First-principles data

When an O vacancy near the interface of amorphous La2O3 on amorphous SiO2 (0.3 Å into the amorphous SiO2 from interface 1) is calculated with r2SCAN (remark: one site in one model; the same calculation in HSE06 missed its lab check), the Fermi level above the amorphous La2O3 VBM at which charge states +2 and 0 have equal formation energy is 1.79 eV.
We ran HSE06 on oxygen vacancy with incorporated hydrogen near the interface between amorphous La2O3 and the amorphous HfO2 beneath it (0.5 Å into the amorphous HfO2 from interface 1) (remark: one site in one model; a metastable level; the glass itself may hold the carrier; the passivant doesn't stay bonded at the defect; includes a wider rearrangement of the stack; this method missed its lab check) and found that its Fermi level above the amorphous La2O3 VBM at which charge states +3 and +2 have equal formation energy is 3.77 eV.